First-principles data

1. amorphous Te80Si12Se8: r²SCAN+rVV10 (remark: a learned potential made the glass; this method failed its lab check; its conductivities tend to be low) Allen-Feldman thermal conductivity at 100 K 0.123 W m-1 K-1, Allen-Feldman thermal conductivity at 150 K 0.126 W m-1 K-1, Allen-Feldman thermal conductivity at 200 K 0.128 W m-1 K-1, Allen-Feldman thermal conductivity at 250 K 0.128 W m-1 K-1, Allen-Feldman thermal conductivity at 400 K 0.129 W m-1 K-1, Allen-Feldman thermal conductivity at 500 K 0.129 W m-1 K-1
2. amorphous In2O3-Ga2O3-ZnO (34.2 mol% Ga2O3 and 29.1 mol% ZnO, balance In2O3): r²SCAN+rVV10 (remark: a learned potential made the glass; this method failed its lab check; its conductivities tend to be low) Allen-Feldman thermal conductivity at 100 K 0.439 W m-1 K-1, Allen-Feldman thermal conductivity at 150 K 0.572 W m-1 K-1, Allen-Feldman thermal conductivity at 200 K 0.661 W m-1 K-1, Allen-Feldman thermal conductivity at 250 K 0.721 W m-1 K-1, Allen-Feldman thermal conductivity at 400 K 0.814 W m-1 K-1, Allen-Feldman thermal conductivity at 500 K 0.842 W m-1 K-1
3. amorphous HfO2-Al2O3-La2O3 (molar ratio 54:24.1:21.9): r²SCAN+rVV10 (remark: a learned potential made the glass; this method failed its lab check; its conductivities tend to be low) Allen-Feldman thermal conductivity at 600 K 0.900 W m-1 K-1
4. amorphous HfO2-Al2O3 (molar ratio 97.4:2.6): r²SCAN+rVV10 (remark: a learned potential made the glass; this method failed its lab check; its conductivities tend to be low) Allen-Feldman thermal conductivity at 100 K 0.406 W m-1 K-1, Allen-Feldman thermal conductivity at 150 K 0.562 W m-1 K-1, Allen-Feldman thermal conductivity at 200 K 0.683 W m-1 K-1, Allen-Feldman thermal conductivity at 250 K 0.773 W m-1 K-1, Allen-Feldman thermal conductivity at 400 K 0.920 W m-1 K-1, Allen-Feldman thermal conductivity at 500 K 0.966 W m-1 K-1
5. amorphous SiO2-P2O5-Al2O3 (molar ratio 74.2:17:8.8): r²SCAN+rVV10 (remark: a learned potential made the glass; this method failed its lab check; its conductivities tend to be low) Allen-Feldman thermal conductivity at 600 K 1.03 W m-1 K-1
6. amorphous Si66Mg34 oxide: r²SCAN+rVV10 (remark: a learned potential made the glass; this method failed its lab check; its conductivities tend to be low) Allen-Feldman thermal conductivity at 100 K 0.474 W m-1 K-1, Allen-Feldman thermal conductivity at 150 K 0.676 W m-1 K-1, Allen-Feldman thermal conductivity at 200 K 0.816 W m-1 K-1, Allen-Feldman thermal conductivity at 250 K 0.915 W m-1 K-1, Allen-Feldman thermal conductivity at 400 K 1.08 W m-1 K-1, Allen-Feldman thermal conductivity at 500 K 1.14 W m-1 K-1
7. amorphous Si0.45N0.27H0.28 (density 1.981 g/cm³): r²SCAN+rVV10 (remark: a learned potential made the glass; this method failed its lab check; its conductivities tend to be low) Allen-Feldman thermal conductivity at 100 K 0.296 W m-1 K-1, Allen-Feldman thermal conductivity at 150 K 0.410 W m-1 K-1, Allen-Feldman thermal conductivity at 200 K 0.487 W m-1 K-1, Allen-Feldman thermal conductivity at 250 K 0.541 W m-1 K-1, Allen-Feldman thermal conductivity at 400 K 0.628 W m-1 K-1, Allen-Feldman thermal conductivity at 500 K 0.657 W m-1 K-1
8. amorphous Bi21Si10Te69 oxide: r²SCAN+rVV10 (remark: a learned potential made the glass; this method failed its lab check; its conductivities tend to be low) Allen-Feldman thermal conductivity at 100 K 0.281 W m-1 K-1, Allen-Feldman thermal conductivity at 150 K 0.357 W m-1 K-1, Allen-Feldman thermal conductivity at 200 K 0.409 W m-1 K-1, Allen-Feldman thermal conductivity at 250 K 0.446 W m-1 K-1, Allen-Feldman thermal conductivity at 400 K 0.506 W m-1 K-1, Allen-Feldman thermal conductivity at 500 K 0.525 W m-1 K-1
9. amorphous Zr56Ti23Al21 oxide: r²SCAN+rVV10 (remark: a learned potential made the glass; this method failed its lab check; its conductivities tend to be low) Allen-Feldman thermal conductivity at 600 K 1.29 W m-1 K-1
10. amorphous HfO2-SiO2-Nb2O5 (molar ratio 52.6:42.1:5.3): r²SCAN+rVV10 (remark: a learned potential made the glass; this method failed its lab check; its conductivities tend to be low) Allen-Feldman thermal conductivity at 100 K 0.346 W m-1 K-1, Allen-Feldman thermal conductivity at 150 K 0.465 W m-1 K-1, Allen-Feldman thermal conductivity at 200 K 0.552 W m-1 K-1, Allen-Feldman thermal conductivity at 250 K 0.616 W m-1 K-1, Allen-Feldman thermal conductivity at 400 K 0.730 W m-1 K-1, Allen-Feldman thermal conductivity at 500 K 0.770 W m-1 K-1
11. amorphous Hf0.68Zr0.17Al0.1Si0.05O0.78N0.78: r²SCAN+rVV10 (remark: a learned potential made the glass; this method failed its lab check; its conductivities tend to be low) Allen-Feldman thermal conductivity at 600 K 0.949 W m-1 K-1
12. amorphous Nb2O5-TiO2-BaO-SiO2 (molar ratio 41.8:25.5:18.4:14.2): r²SCAN+rVV10 (remark: a learned potential made the glass; this method failed its lab check; its conductivities tend to be low) Allen-Feldman thermal conductivity at 600 K 0.865 W m-1 K-1
13. amorphous Al0.78Si0.22O0.64N0.64: r²SCAN+rVV10 (remark: a learned potential made the glass; this method failed its lab check; its conductivities tend to be low) Allen-Feldman thermal conductivity at 600 K 1.85 W m-1 K-1
14. amorphous GeO2-SiO2-ZnO-TiO2 (molar ratio 73:11:10:6): r²SCAN+rVV10 (remark: a learned potential made the glass; this method failed its lab check; its conductivities tend to be low) Allen-Feldman thermal conductivity at 100 K 0.386 W m-1 K-1, Allen-Feldman thermal conductivity at 150 K 0.485 W m-1 K-1, Allen-Feldman thermal conductivity at 200 K 0.545 W m-1 K-1, Allen-Feldman thermal conductivity at 250 K 0.585 W m-1 K-1, Allen-Feldman thermal conductivity at 400 K 0.654 W m-1 K-1, Allen-Feldman thermal conductivity at 500 K 0.678 W m-1 K-1
15. amorphous Hf0.59Zr0.41O1.29N0.48: r²SCAN+rVV10 (remark: a learned potential made the glass; this method failed its lab check; its conductivities tend to be low) Allen-Feldman thermal conductivity at 100 K 0.423 W m-1 K-1, Allen-Feldman thermal conductivity at 150 K 0.587 W m-1 K-1, Allen-Feldman thermal conductivity at 200 K 0.710 W m-1 K-1, Allen-Feldman thermal conductivity at 250 K 0.798 W m-1 K-1, Allen-Feldman thermal conductivity at 400 K 0.941 W m-1 K-1, Allen-Feldman thermal conductivity at 500 K 0.984 W m-1 K-1
16. amorphous Se47Te30Ge23: r²SCAN+rVV10 (remark: a learned potential made the glass; this method failed its lab check; its conductivities tend to be low) Allen-Feldman thermal conductivity at 600 K 0.128 W m-1 K-1
17. amorphous Si0.79Ca0.21O1.05N0.49: r²SCAN+rVV10 (remark: a learned potential made the glass; this method failed its lab check; its conductivities tend to be low) Allen-Feldman thermal conductivity at 600 K 1.15 W m-1 K-1
18. amorphous S78Ge22: r²SCAN+rVV10 (remark: a learned potential made the glass; this method failed its lab check; its conductivities tend to be low) Allen-Feldman thermal conductivity at 100 K 0.135 W m-1 K-1, Allen-Feldman thermal conductivity at 150 K 0.151 W m-1 K-1, Allen-Feldman thermal conductivity at 200 K 0.159 W m-1 K-1, Allen-Feldman thermal conductivity at 250 K 0.164 W m-1 K-1, Allen-Feldman thermal conductivity at 400 K 0.170 W m-1 K-1, Allen-Feldman thermal conductivity at 500 K 0.171 W m-1 K-1
19. amorphous Sb17Ge5Se78: r²SCAN+rVV10 (remark: a learned potential made the glass; this method failed its lab check; its conductivities tend to be low) Allen-Feldman thermal conductivity at 600 K 0.138 W m-1 K-1
20. amorphous Sb60Se40: r²SCAN+rVV10 (remark: a learned potential made the glass; this method failed its lab check; its conductivities tend to be low) Allen-Feldman thermal conductivity at 600 K 0.183 W m-1 K-1
21. amorphous Si0.22B0.27N0.27H0.24 (density 2.616 g/cm³): r²SCAN+rVV10 (remark: a learned potential made the glass; the glass is under strong stress; this method failed its lab check; its conductivities tend to be low) Allen-Feldman thermal conductivity at 100 K 0.417 W m-1 K-1, Allen-Feldman thermal conductivity at 150 K 0.649 W m-1 K-1, Allen-Feldman thermal conductivity at 200 K 0.827 W m-1 K-1, Allen-Feldman thermal conductivity at 250 K 0.962 W m-1 K-1, Allen-Feldman thermal conductivity at 400 K 1.21 W m-1 K-1, Allen-Feldman thermal conductivity at 500 K 1.29 W m-1 K-1
22. amorphous Ta61Sr39 oxide: r²SCAN+rVV10 (remark: a learned potential made the glass; this method failed its lab check; its conductivities tend to be low) Allen-Feldman thermal conductivity at 600 K 0.666 W m-1 K-1
23. amorphous Zr0.77Al0.23O1.19N0.46: r²SCAN+rVV10 (remark: a learned potential made the glass; this method failed its lab check; its conductivities tend to be low) Allen-Feldman thermal conductivity at 100 K 0.466 W m-1 K-1, Allen-Feldman thermal conductivity at 150 K 0.668 W m-1 K-1, Allen-Feldman thermal conductivity at 200 K 0.816 W m-1 K-1, Allen-Feldman thermal conductivity at 250 K 0.921 W m-1 K-1, Allen-Feldman thermal conductivity at 400 K 1.09 W m-1 K-1, Allen-Feldman thermal conductivity at 500 K 1.14 W m-1 K-1
24. amorphous Se69Ge26Sn5: r²SCAN+rVV10 (remark: a learned potential made the glass; this method failed its lab check; its conductivities tend to be low) Allen-Feldman thermal conductivity at 100 K 0.129 W m-1 K-1, Allen-Feldman thermal conductivity at 150 K 0.138 W m-1 K-1, Allen-Feldman thermal conductivity at 200 K 0.143 W m-1 K-1, Allen-Feldman thermal conductivity at 250 K 0.145 W m-1 K-1, Allen-Feldman thermal conductivity at 400 K 0.148 W m-1 K-1, Allen-Feldman thermal conductivity at 500 K 0.148 W m-1 K-1